DFT results

SiHCH3(ads) → SiCH3(ads) + H(ads) on tetragonal MoSi2(110) (Mo/Si termination); optB88-vdW//rev-vdW-DF2 (remark: not checked against measurements); reaction energy (each species adsorbed separately): 0.12 eV